{"compound": "tetragonal CuAlTe₂", "space_group": "I4̄2d, no. 122", "system": "nickel dopant on an aluminum site (Ni_Al), doped with 25% nickel", "method": "HSE06", "theoretical energy gap between occupied and unoccupied states [eV]": 0.000}
{"compound": "KMnO4", "space_group": "Pnma", "system": "(001) surface, 3.7 Å film", "method": "LDA+U", "electron affinity χ [eV]": 5.08}
{"compound": "trigonal Sn₂PtS₂Se₄", "space_group": "P3m1, no. 156", "system": "neutral selenium vacancy (V_Se) (site 2 of 4), simulation box of 36 atoms", "method": "r2SCAN", "theoretical widest gap in the density of states around EF [eV]": 0.215, "theoretical energy gap between occupied and unoccupied states [eV]": 0.215}
{"compound": "orthorhombic Ga₂AlAs₃", "space_group": "F222, no. 22", "method": "r2SCAN", "heat of formation [eV/atom]": -0.01}
{"compound": "orthorhombic CoVO₄", "space_group": "Cmcm, no. 63", "method": "SevenNet-0 (machine-learned potential)", "volume per atom [Å³/atom]": 11.2}
{"compound": "β-MgMoO₄", "system": "bismuth dopant on a molybdenum site (Bi_Mo) (site 1 of 2), 1 of 4 replaced", "method": "PBEsol", "M_tot per cell [Bohr magnetons]": 1, "highest spin moment of any atom [Bohr magnetons]": 0.338}
{"compound": "orthorhombic CaAu₅Ge₂", "space_group": "Immm, no. 71", "method": "r2SCAN", "heat of formation [eV/atom]": -0.27}
{"compound": "monoclinic In₂GaN₃", "space_group": "Cc, no. 9", "system": "neutral nitrogen vacancy (V_N) (site 2 of 3), simulation box of 36 atoms", "method": "HSE06", "theoretical widest gap in the density of states around EF [eV]": 1.980, "theoretical energy gap between occupied and unoccupied states [eV]": 0.000}
{"compound": "trigonal W₃Mo₃Cr₂N₈", "space_group": "P3m1, no. 156", "method": "r2SCAN", "C33 [GPa]": 781.1, "C44 [GPa]": 224.0, "Poisson's ratio (Voigt–Reuss–Hill average)": 0.242}
{"compound": "CsCdBiBr6", "space_group": "P312", "system": "(11-20) surface, 3.6 Å film", "method": "r2SCAN", "surface energy [J m⁻²]": 0.15}
{"compound": "cubic Ti₂Ru₆B", "space_group": "Fm3̄m, no. 225", "method": "LAK", "remark": "doubtful: it includes the strain energy of another functional's geometry", "heat of formation [eV/atom]": -0.34}
{"compound": "orthorhombic BeZnI₄", "space_group": "I222, no. 23", "system": "indium dopant on a zinc site (In_Zn), 1 of 8 replaced", "method": "rVV10", "M_tot per cell [Bohr magnetons]": 1, "highest spin moment of any atom [Bohr magnetons]": 0.258}
{"compound": "tetragonal Ba₂Ag₂SeTeF₂", "space_group": "P4mm, no. 99", "system": "sulfur dopant on a tellurium site (S_Te), 1 of 4 replaced", "method": "DD-r2SCANH", "theoretical widest gap in the density of states around EF [eV]": 2.790, "theoretical energy gap between occupied and unoccupied states [eV]": 2.790}
{"compound": "monoclinic RhAgTe₄(100)", "space_group": "P2/m, no. 10", "system": "15.4 Å thick film", "method": "PBEsol", "theoretical electronic band gap [eV]": 0.00}
{"compound": "CaYPt2", "space_group": "P4/mmm", "system": "neutral Pt-on-Ca antisite, 32-atom cell, from the pure elements", "method": "BEEF-vdW", "remark": "doubtful: it includes the strain energy of another functional's geometry", "formation energy [eV]": 1.21}
{"compound": "Pd4Zn2GaSn", "space_group": "P4/mmm", "system": "Cd substituting for Zn (14-fold site), 1 in 8", "method": "r2SCAN", "lattice constant a [angstrom]": 4.324, "c [angstrom]": 6.522, "average distance from the impurity site to the 14 nearest atoms [angstrom]": 2.962, "relative change in volume per atom [%]": 1.280}
{"compound": "LiNbO3-type ZnTiO₃", "observed": "ZnTiO3 (R-3): band gap 3.1 eV", "method": "DSH", "theoretical widest gap in the density of states around EF [eV]": 5.390, "theoretical energy gap between occupied and unoccupied states [eV]": 5.390}
{"compound": "In7NP6", "space_group": "Cm", "system": "As substituting for P (site 3 of 3), 1 in 12", "method": "HSE06", "theoretical widest gap in the density of states around EF [eV]": 0.416, "theoretical energy gap between occupied and unoccupied states [eV]": 0.416}
{"compound": "monoclinic AgAl", "space_group": "C2/m, no. 12", "system": "neutral aluminum vacancy (V_Al) (next to 4 Ag and 8 Al), Ag-rich environment, 24 atoms per supercell", "method": "MACE-MPA-0 (machine-learned potential)", "formation energy [eV]": 0.44}
{"compound": "trigonal LiBa₃Ta₂O₉", "space_group": "P3̄m1, no. 164", "system": "niobium dopant on a tantalum site (Nb_Ta), 1 of 6 replaced", "method": "r2SCAN+SOC", "average DOS within approximately ±0.4 eV of the Fermi level [states/eV per atom]": 0.639}
{"compound": "orthorhombic LaCo₂Ga₅(010)", "space_group": "Immm, no. 71", "system": "10.2 Å thick film", "method": "r2SCAN", "work function [eV]": 4.11}
{"compound": "tetragonal MoRu₄Al₃", "space_group": "I4/mmm, no. 139", "method": "HSE06", "average DOS within approximately ±0.2 eV of the Fermi level [states/eV per atom]": 0.235}
{"compound": "triclinic Ag₆CdHg₂Sn₃S₆Se₆", "space_group": "P1, no. 1", "method": "HSE06", "volume per atom [Å³/atom]": 26.6}
{"compound": "tetragonal MnFePt₄Ga₂", "space_group": "P4/mmm, no. 123", "system": "osmium dopant on an iron site (Os_Fe), 1 of 4 replaced", "method": "N12", "average DOS within approximately ±0.4 eV of the Fermi level [states/eV per atom]": 0.675, "spin polarisation near the Fermi level [%]": -38.28, "M_tot per cell [Bohr magnetons]": 26.33, "highest spin moment of any atom [Bohr magnetons]": 3.576}